DFT results

## CuAl2 (I4/mcm, tetragonal), Al randomly substituted for Cu, 6.2 defects per 100 lattice sites, i.e. 19% of the Cu sublattice
GGA-PBEsol results
typical spacing from one copper atom to the closest other copper atom: 2.45 angstrom
typical separation of Cu from its nearest Al neighbour: 2.50 angstrom
typical spacing from one aluminum atom to the closest other aluminum atom: 2.69 angstrom